Computed values

| Compound | Symmetry | System | Method | Remark | Result |
|---|---|---|---|---|---|
| Si₂N₂O (amorphous) | - | one N2 molecule, at the minimum-energy site of one simulation cell, centre 2.38 Å from the closest atom of the guest-free glass, closest contact N···O = 2.51 Å | r2SCAN on r2SCAN+rVV10 geometries | not checked against measurements; a learned potential made the glass; for the intact gas, which may also react with the glass | dissolution energy (referenced to the free gas, negative if favorable) 1.08 eV |
| vacancy of Se beside a vacancy of Se across the layer in free-standing monolayer SnSe (puckered) | - | - | HSE06 | such sites, shapes and spins missed their lab check | net spin polarization N_↑ − N_↓ in the +2 charge state 0.0 Bohr magnetons; net spin polarization N_↑ − N_↓ in the +1 charge state 1 Bohr magnetons; net spin polarization N_↑ − N_↓ in the 0 charge state 0.0 Bohr magnetons; net spin polarization N_↑ − N_↓ in the -1 charge state 1 Bohr magnetons; net spin polarization N_↑ − N_↓ in the -2 charge state 0.0 Bohr magnetons |
| aqueous cleavage of the Hf-O bond of Hf(OH)3-OZr(OH)3 (a cluster model of doped or mixed HfO2) by HCl | - | pathway with the new ligand coordinating to the metal first, 3 additional explicit waters, preformed etchant complex at 1 mol/L | r2SCAN-D4/SMD//B3LYP-D4 | this method missed its lab check; the change with temperature is unreliable; the metal has fewer neighbors than in many solids, so may react far more easily than its film; the metal may hold too few waters; ωB97M-V's barriers on metals are below measured ones; forms with a further bridge, which can be much lower, were left out | log₁₀(k_TST/s⁻¹) per bond (80 °C, [preassociated etchant] = 1 M) 2.3 |
| a-InGaZnO₄ | - | O atom (bonded to 2 In, 1 Ga and 1 Zn; 3.57 Å from the defect) at an O vacancy (charge 0; the missing O was bonded to 1 In, 1 Ga and 1 Zn; nearest metals Zn at 1.7 Å, Ga at 1.7 Å, In at 2.5 Å, Ga at 2.6 Å and In at 2.9 Å) | r2SCAN | such values missed their lab check; a learned potential made the glass; includes a lasting rearrangement of the glass | ¹⁷O quadrupolar coupling constant C_Q 1.40 MHz; quadrupolar asymmetry 0.13 |
| Ni2Al3 | P-3m1 | off-center F on Al's site, the 1a Al site | r2SCAN | - | relaxation volume in a 180-site supercell 1.3 Å³; minimum interatomic distance between the defect atom and Al 1.84 Å; off-center displacement of the F defect atom 1.23 Å; Bader charge of the F defect atom -0.88 e |
| intralayer C interstitial in free-standing monolayer 2H-MoSe₂ | - | - | HSE06 | - | preferred charge state when the Fermi level lies at the middle of the band gap 0.00 e; maximum stable charge state 1 e; most negative stable charge state 0.00 e |
| C54 TiSi2(001) / about 5 Å of melt-quenched TaN / C54 TiSi2(001) junction | - | the lowest in energy of 3 small samples, listed from the bottom up, close-packed rows parallel, with a the shortest axis and c the longest | r2SCAN | a learned potential made the glass; the film is partly ordered; the film has reacted with the leads | ⟨q_Bader⟩ of interlayer N -1.70 e; ⟨q_Bader⟩ of interlayer Ta 1.66 e |
| gas-phase reaction ZnCl(OtBu) → ZnCl(OH) + Me2C=CH2 | - | - | ωB97M(2)//PBE0-D3(BJ) | not checked against measurements | reaction enthalpy at 298 K 63.9 kJ/mol |
| aqueous species Rh(OH)(H₂O)₅²⁺ | - | oct., spin mult. 1 | ωB97M-V/SMD//B3LYP-D4 with no outer waters | - | IAO charge on Rh 1.41 e; average IAO charge per water ligand 0.22 e; IAO partial charge of the OH ligand -0.52 e; partial charge on the most positive H atom from intrinsic atomic orbital analysis 0.452 e |
| Ir | Fm3̄m | P_Ir at the unstable stacking fault along the 1/6[112̄] slip path on (111) | r2SCAN | - | phosphorus Bader net charge at the nearest site to the fault plane 0.18 e; distance between phosphorus and its closest atom, for P on the site nearest the fault plane 2.37 Å; net atomic charge of P from Bader analysis, far from the fault 0.16 e; d_NN(P) far from the fault 2.393 Å; ΔV_rel at a site remote from the fault plane -0.1 Å³ |
| gaseous Ir(O2CH)3 | - | name: tris(formato)iridium | binary-encounter-Bethe (BEB) theory on Hartree-Fock orbitals with an ωB97M-V threshold | not checked against measurements; Hartree-Fock's electronic state may differ from DFT's | total electron impact ionisation cross-section at 70 eV 17.2 Å²; total electron impact ionisation cross-section at 100 eV 17.8 Å²; total electron impact ionisation cross-section at 200 eV 15.5 Å²; total electron impact ionisation cross-section at 500 eV 9.77 Å²; total electron impact ionisation cross-section at 1000 eV 6.10 Å² |
| Cu_Co in CoSi(100) (Co/Si-terminated, site depth 0.1 Å) | - | - | rev-vdW-DF2 | this method missed its lab check on pure metals; the clean slab may be magnetic | Cu-for-Co substitutional energy E_subst (reference states: pure solid Cu, pure ferromagnetic solid Co) 0.31 eV |